DFT results

amorphous oxide of In and Ga in the atomic ratio 1:1, In atom (neighbours O at 2.05, 2.10, 2.18, 2.25 and 2.30 Å; nearest metal Ga at 3.29 Å; 3.49 Å from the defect) at an O vacancy (charge +2; the missing O was bonded to 3 Ga; nearest metals Ga at 2.2 Å, Ga at 2.2 Å, Ga at 2.8 Å, Ga at 2.9 Å and Ga at 3.5 Å) by LAK ΔSCF on r²SCAN geometries (remark: not checked against measurements; a learned potential made the glass; without the cell's charged background, about 0.2 eV higher per unit of positive charge) → core-electron binding energy shift ΔCEBE of In 3d from the In mean in the defect-free film 0.45 eV
amorphous mixed oxide of indium, gallium and zinc in the atomic proportions 3:1:1, In atom (with a share of the trapped electrons; neighbours O at 2.14, 2.14 and 2.17 Å; nearest metal Ga at 2.65 Å; 1.52 Å from the defect) at an O vacancy (charge 0; the missing O was bonded to 1 In and 2 Ga; nearest metals In at 1.5 Å, Ga at 1.6 Å, Ga at 2.4 Å, Zn at 2.7 Å and In at 3.4 Å) by LAK ΔSCF on r²SCAN geometries (remark: not checked against measurements; a learned potential made the glass) → core-electron binding energy shift ΔCEBE of In 3d from the In mean in the defect-free film -0.03 eV
amorphous SiO$_{2}$ on an amorphous InGaZnO$_{4}$ substrate, In atom (bonded to 5 O at 2.04 to 2.35 Å; 2.5 Å from the defect's centre; 4.5 Å into the amorphous InGaZnO4 from the interface) at C on O's site with added H (charge +5; 5.2 Å into the amorphous InGaZnO4 from the interface) in a stack by r²SCAN ΔSCF on HSE06 geometries (remark: atoms' shifts narrowly missed their lab check; one small model of the interface; includes a wider rearrangement of the stack; an unsure alignment; atoms move off their sites) → In 3d BE shift vs. the same atom without the defect 0.80 eV
amorphous oxide of In and Zn in the atomic ratio 2:1, In atom (neighbours O at 2.07, 2.19, 2.22, 2.27 and 2.35 Å; H at 1.83 Å; nearest metal In at 3.12 Å; 1.83 Å from the defect) at interstitial H (charge -1; as H on metal; nearest metals In at 1.8 Å, In at 2.1 Å, In at 2.4 Å, Zn at 3.0 Å and Zn at 3.1 Å) by HSE06 ΔSCF on r²SCAN geometries (remark: not checked against measurements; a learned potential made the glass; usually not the lowest form at this charge; without the cell's charged background, about 0.2 eV higher per unit of positive charge) → core-electron binding energy shift ΔCEBE of In 3d from the In mean in the defect-free film -0.48 eV
amorphous HfO$_{2}$ on an amorphous In$_{2}$O$_{3}$ substrate, In atom (bonded to 5 O at 2.07 to 2.24 Å; 3.1 Å from the defect's centre; 3.3 Å into the amorphous In2O3 from the interface) at an O vacancy with added N (charge +4; spin moment 1 μB; 0.3 Å into the amorphous In2O3 from the interface) in a stack by HSE06 ΔSCF (remark: atoms' shifts narrowly missed their lab check; one small model of the interface; the mean of any spin-split line; includes a wider rearrangement of the stack; atoms move off their sites) → In 3d BE shift (reference: mean peak position inside the amorphous In$_{2}$O$_{3}$, defect absent) 0.41 eV
amorphous In-Ga-Zn oxide (In:Ga:Zn = 2:1:1), In atom (with a share of the trapped electrons; neighbours O at 2.18, 2.22, 2.24 and 2.34 Å; nearest metal In at 2.88 Å; 2.0 Å from the defect) at an O vacancy holding one H (charge -1; as H on metal; the missing O was bonded to 3 In and 1 Zn; nearest metals Zn at 1.7 Å, In at 1.9 Å, In at 2.0 Å, In at 2.4 Å and Ga at 3.7 Å) by HSE06 ΔSCF on r²SCAN geometries (remark: not checked against measurements; a learned potential made the glass; it may ionize in a larger cell; metals trap two of the electrons, and in HSE06 such forms are almost never as stable as charge +1; without the cell's charged background, about 0.2 eV higher per unit of positive charge) → core-electron binding energy shift ΔCEBE of In 3d from the In mean in the defect-free film -0.79 eV
amorphous mixed oxide of indium, gallium and zinc in the atomic proportions 3:2:1, In atom (with a share of the trapped electrons; neighbours O at 2.13, 2.19 and 2.25 Å; nearest metal In at 2.90 Å; 4.35 Å from the defect) at interstitial H (charge -1; as a hydroxyl; nearest metals In at 2.6 Å, Zn at 2.6 Å, In at 2.7 Å, Ga at 2.8 Å and Ga at 3.0 Å) by r²SCAN ΔSCF (remark: not checked against measurements; a learned potential made the glass; it may ionize in a larger cell; metals trap two of the electrons, and in HSE06 such forms are almost never as stable as charge +1; without the cell's charged background, about 0.2 eV higher per unit of positive charge) → core-electron binding energy shift ΔCEBE of In 3d from the In mean in the defect-free film -0.44 eV
amorphous oxide of In and Ga in the atomic ratio 1:2, In atom (neighbours O at 2.07, 2.13, 2.13, 2.14 and 2.27 Å; nearest metal Ga at 3.04 Å), pristine structure from quench run 7 by r²SCAN ΔSCF (remark: not checked against measurements; a learned potential made the glass) → core-electron binding energy shift ΔCEBE of In 3d from the In mean in the defect-free film -0.12 eV
amorphous mixed oxide of indium, gallium and zinc in the atomic proportions 2:3:1, In atom (neighbours O at 2.05, 2.07, 2.09 and 2.11 Å; nearest metal Zn at 2.83 Å; 2.69 Å from the defect) at interstitial H (charge +1; as a hydroxyl; nearest metals Ga at 2.3 Å, In at 2.6 Å, In at 2.7 Å, In at 2.9 Å and In at 2.9 Å) by r²SCAN ΔSCF (remark: not checked against measurements; a learned potential made the glass; without the cell's charged background, about 0.2 eV higher per unit of positive charge) → core-electron binding energy shift ΔCEBE of In 3d from the In mean in the defect-free film 0.06 eV
low-density a-InGaZnO$_{4}$ (ρ = 5.24 g/cm³), In atom (with a share of the trapped electrons; neighbours O at 2.06, 2.14 and 2.17 Å; nearest metal In at 2.84 Å; 1.57 Å from the defect) at an O vacancy with one H 4.2 Å away (charge -1; as H on metal; the missing O was bonded to 2 In and 1 Zn; the metals nearest to the vacant site are In at 1.6 Å, In at 1.8 Å, Zn at 2.2 Å, Zn at 2.6 Å and In at 3.4 Å) by LAK ΔSCF on r²SCAN geometries (remark: not checked against measurements; a learned potential made the glass; metals trap two of the electrons, and in HSE06 such forms are almost never as stable as charge +1; without the cell's charged background, about 0.2 eV higher per unit of positive charge) → core-electron binding energy shift ΔCEBE of In 3d from the In mean in the defect-free film -0.48 eV
amorphous In-Ga oxide (In:Ga = 3:1), In atom (neighbours O at 2.00, 2.04, 2.10 and 2.14 Å; nearest metal Ga at 3.25 Å; 2.12 Å from the defect) at an O vacancy (charge +2; the missing O was bonded to 3 In and 1 Ga; nearest metals In at 2.1 Å, In at 2.2 Å, In at 2.6 Å, Ga at 2.6 Å and In at 3.6 Å) by r²SCAN ΔSCF (remark: not checked against measurements; a learned potential made the glass; without the cell's charged background, about 0.2 eV higher per unit of positive charge) → core-electron binding energy shift ΔCEBE of In 3d from the In mean in the defect-free film 0.46 eV
amorphous In-Ga oxide (In:Ga = 2:1), In atom (with a share of the trapped electrons; neighbours O at 2.11, 2.14, 2.29, 2.37 and 2.38 Å; nearest metal In at 2.89 Å; 1.94 Å from the defect) at an O vacancy (charge 0; the missing O was bonded to 3 In; nearest metals In at 1.6 Å, In at 1.9 Å, In at 2.3 Å, In at 3.3 Å and In at 3.5 Å) by HSE06 ΔSCF on r²SCAN geometries (remark: not checked against measurements; a learned potential made the glass) → core-electron binding energy shift ΔCEBE of In 3d from the In mean in the defect-free film -0.47 eV